Al3GaSbAs3 (space group Pmm2, No. 25)
functional: r²SCAN+D4
maximum zone-centre phonon frequency ω_max of the modelled cell: 377.7 cm⁻¹
energy relative to the composition-weighted average of GaAl3As4 and GaAl3Sb4 in their Pmm2 forms: 13.39 meV per atom

Ru2ScSi2 (space group I4/mmm, No. 139)
functional: r²SCAN+rVV10
average DOS within approximately ±0.4 eV of the Fermi level: 0.463 states/eV per atom